Calculated properties

r2SCAN shifted to the HSE06 gap run on Ir2GaBiS6 [P21/m, #11] finished: static index of refraction (electronic only) = 3.20, ion-clamped dielectric constant = 10.3, 589 nm refractive index = 3.84, long-wavelength birefringence = 0.303, birefringence at a wavelength of 589 nm = 0.492, energy at which direct absorption first reaches 1 per micrometre = 2.00 eV
r2SCAN+rVV10 shifted to the HSE06 gap run on SrAs [P-6m2] finished: static index of refraction (electronic only) = 2.87, ion-clamped dielectric constant = 8.22, 589 nm refractive index = 3.93, long-wavelength birefringence = 1.026, birefringence at a wavelength of 589 nm = 2.932, energy at which direct absorption first reaches 1 per micrometre = 2.00 eV
r2SCAN shifted to the HSE06 gap run on VNpSrO6 [P312, #149] finished: static index of refraction (electronic only) = 2.20, ion-clamped dielectric constant = 4.83, 589 nm refractive index = 2.37, long-wavelength birefringence = 0.384, birefringence at a wavelength of 589 nm = 0.555, energy at which direct absorption first reaches 1 per micrometre = 2.46 eV
r2SCAN shifted to the HSE06 gap run on VSrTlO4 [P212121, #19] finished: static index of refraction (electronic only) = 2.10, ion-clamped dielectric constant = 4.42, 589 nm refractive index = 2.17, long-wavelength birefringence = 0.015, birefringence at a wavelength of 589 nm = 0.016, Abbe value = 23
r2SCAN+U shifted to the HSE06 gap run on Ti3CrLa3O12 [P1, #1] finished: static index of refraction (electronic only) = 2.24, ion-clamped dielectric constant = 5.04, 589 nm refractive index = 2.32, long-wavelength birefringence = 0.026, birefringence at a wavelength of 589 nm = 0.027, Abbe value = 21
r2SCAN+rVV10 shifted to the HSE06 gap run on C4H14N2O16Se6Zn2 [P-1] finished: static index of refraction (electronic only) = 1.80, ion-clamped dielectric constant = 3.25, 589 nm refractive index = 1.83, long-wavelength birefringence = 0.094, birefringence at a wavelength of 589 nm = 0.103, Abbe value = 39
r2SCAN shifted to the HSE06 gap run on Nb3Ba2TlO10 [P4/mmm, #123] finished: static index of refraction (electronic only) = 2.14, ion-clamped dielectric constant = 4.58, 589 nm refractive index = 2.21, long-wavelength birefringence = 0.026, birefringence at a wavelength of 589 nm = 0.016, Abbe value = 24
r2SCAN+U shifted to the HSE06 gap run on Li2MnVP4O14 [P1, #1] finished: static index of refraction (electronic only) = 1.73, ion-clamped dielectric constant = 2.99, 589 nm refractive index = 2.09, long-wavelength birefringence = 0.187, birefringence at a wavelength of 589 nm = 0.982, energy at which direct absorption first reaches 1 per micrometre = 2.18 eV
r2SCAN+U shifted to the HSE06 gap run on CrBiO3 [R3c, #161] finished: static index of refraction (electronic only) = 2.45, ion-clamped dielectric constant = 6.01, 589 nm refractive index = 2.55, long-wavelength birefringence = 0.046, birefringence at a wavelength of 589 nm = 0.056, Abbe value = 20
r2SCAN shifted to the HSE06 gap run on KAcHfO4 [I4mm] finished: static index of refraction (electronic only) = 1.93, ion-clamped dielectric constant = 3.74, 589 nm refractive index = 1.97, long-wavelength birefringence = 0.014, birefringence at a wavelength of 589 nm = 0.013, Abbe value = 43
r2SCAN shifted to the HSE06 gap with spin–orbit coupling run on TaBiSr2O6 [C2/m, #12] finished: static index of refraction (electronic only) = 2.21, ion-clamped dielectric constant = 4.90, 589 nm refractive index = 2.32, long-wavelength birefringence = 0.041, birefringence at a wavelength of 589 nm = 0.040, Abbe value = 13
r2SCAN+rVV10 shifted to the HSE06 gap run on KTl3In2Cl6 [C2/m] finished: static index of refraction (electronic only) = 2.08, ion-clamped dielectric constant = 4.32, 589 nm refractive index = 2.20, long-wavelength birefringence = 0.005, birefringence at a wavelength of 589 nm = 0.006, Abbe value = 10
r2SCAN+rVV10 shifted to the HSE06 gap run on PuAgCsBr5 [C2/c, #15] finished: static index of refraction (electronic only) = 1.77, ion-clamped dielectric constant = 3.12, 589 nm refractive index = 1.80, long-wavelength birefringence = 0.018, birefringence at a wavelength of 589 nm = 0.020, Abbe value = 30
r2SCAN shifted to the HSE06 gap with spin–orbit coupling run on BiBa5SbO2 [P4/mmm, #123] finished: static index of refraction (electronic only) = 2.84, ion-clamped dielectric constant = 8.08, 589 nm refractive index = 3.02, long-wavelength birefringence = 0.283, birefringence at a wavelength of 589 nm = 0.063, energy at which direct absorption first reaches 1 per micrometre = 0.74 eV
r2SCAN shifted to the HSE06 gap run on NaAgCaF4 [Imma] finished: static index of refraction (electronic only) = 1.46, ion-clamped dielectric constant = 2.14, 589 nm refractive index = 1.47, long-wavelength birefringence = 0.005, birefringence at a wavelength of 589 nm = 0.005, Abbe value = 61
r2SCAN+rVV10 shifted to the HSE06 gap run on Cd2Tl3I7 [Pbam, #55] finished: static index of refraction (electronic only) = 2.33, ion-clamped dielectric constant = 5.43, 589 nm refractive index = 2.48, long-wavelength birefringence = 0.029, birefringence at a wavelength of 589 nm = 0.038, energy at which direct absorption first reaches 1 per micrometre = 3.10 eV